Simulation summary

Crystal  Space group  Case  Theory  Remark  ΔE_B(B 1s) relative to the perfect crystal (initial state, mean of 2 atoms 2.4 Å from the defect centre) [eV]  ΔE_B(B 1s) relative to the perfect crystal (initial state, mean of 2 atoms 2.6 Å from the defect centre) [eV]  ΔE_B(B 1s) relative to the perfect crystal (initial state, mean of 2 atoms 2.7 Å from the defect centre) [eV]  Initial-state B 1s core-level binding energy shift relative to the pristine crystal for an atom 3.5 Å from the defect center [eV]  ΔE_B(B 1s) relative to the perfect crystal (initial state, mean of 2 atoms 3.7 Å from the defect centre) [eV]
h-BN  #194  H(i)–Mg(B) center, expt. lattice, Q = 0  r²SCAN  such values missed their lab check, which had only other elements  0.13  -0.80  -0.85  0.73  0.67